First-principles data

We ran DFT (r2SCAN) on an O atom (neighbours Ga at 1.82 Å (which has 4 O), Ga at 1.85 Å (4 O), Ga at 1.91 Å (4 O); 2.44 Å from the defect) at an O vacancy (charge +2; the missing O was bonded to 3 Ga; nearest metals Ga at 2.1 Å, Ga at 2.4 Å, Ga at 3.0 Å, Ga at 3.1 Å and Ga at 3.6 Å) in amorphous ternary oxide containing indium and gallium in a mole ratio of 1 to 5 (remark: not checked against measurements; a learned potential made the glass; includes a lasting rearrangement of the glass; without the cell's charged background, about 0.2 eV higher per unit of positive charge; with the core hole its sign may differ) and found that its initial-state O 1s binding-energy shift (relative to its element's mean in the defect-free film) is 0.65 eV and its initial-state O 1s binding-energy shift (relative to the same atom without the defect) is 0.76 eV.
We ran r2SCAN on r2SCAN+rVV10 geometries on intact adsorbed Ti(NMe2)4 on pristine C54 TiSi2(001) (coverage 0.64 per nm²) (remark: the thin slab distorts; the surface is metastable, as it has a lower form; partly dissociated, with a bond stretched by over 18%) and found that its work function with the adsorbate is 3.20 eV.